Simulation summary

crystal, symmetry, lab value, theory, remark, net magnetic moment μ [μ_B/atom]
Sn3O2, "C222_1, #20", -, r2SCAN+rVV10, -, 0.00
In2PtGeS5, "P-1, #2", -, r2SCAN+rVV10, -, 0.00
Ni6HgO7, "P-3m1, #164", -, r2SCAN+U, -, 0.00
Zr2As2Te, "P4/nmm, #129", -, r2SCAN+rVV10, -, 0.00
PdCuC, P1, -, DFT-r2SCAN, -, 0.00
NiNb6S8, P-3, -, r2SCAN+rVV10, the magnetic order is undecided, 0.00
Bi2O3, "P6_3, #173", -, DFT-r2SCAN, -, 0.00
marcasite FeTe2, -, -, r2SCAN+rVV10, -, 0.00
AlIn2FeO6, "P-6m2, #187", -, DFT-HSE06, -, 0.00
HfSc7O4N4, "P4/mmm, #123", -, DFT-r2SCAN, -, 0.00
CrSm2N3, "Immm, #71", -, DFT-r2SCAN, 4f moments left out, 0.00
L21 ZnCo2Ge, -, -, DFT-r2SCAN, -, 0.00
Sn4Rh3Fe4Ti4, "P-43m, #215", -, DFT-r2SCAN, -, 0.18
WY2N4, "Pnma, #62", -, DFT-r2SCAN, -, 0.00
SrLaFe3O7, P21, -, DFT-HSE06, -, 0.00
Ti2SiN4, "Pnma, #62", -, DFT-r2SCAN, -, 0.00
AgRuV2, "P4/mmm, #123", -, DFT-r2SCAN, -, 0.00
Gd, "Fm-3m, #225", "Gd (α): saturation moment per atom 7.63 μB (at ~0 K, easy axis 30° to c)", DFT-r2SCAN, -, 0.00
MoCoNi2O6, "P2/c, #13", -, r2SCAN+U, -, 0.00
breyite (CaSiO3), -, -, DFT-r2SCAN, -, 0.00
YZrAsS5, P-1, -, r2SCAN+rVV10, -, 0.00
GaSb, "R-3m, #166", -, r2SCAN+rVV10, -, 0.00
CaCuBi, P63/mmc, -, DFT-r2SCAN, -, 0.00
ZnMgCa2As2Cl2, "P2_1/m, #11", -, DFT-HSE06, -, 0.00